DFT results

aqueous species Cu(H₂NSO₃)(H₂O)₅⁺, octahedral, doublet, ligand bound by 1 amide N; ligand, in any protonation state: sulfamate | ωB97M-V/SMD//B3LYP-D4 with no outer waters | Wiberg bond order from Cu to the ligand's amide N 0.23 | lowest Wiberg bond order from Cu to water 0.07 | highest Wiberg bond order from Cu to water 0.18